First-principles data

HSE06 gives ordered Al0.75Ga0.25SbO4 (C2) (remark: doubtful: it includes the strain energy of another functional's geometry) an energy of mixing from GaSbO4 and AlSbO4 in the Pnc2 structure of 1.434 meV/atom.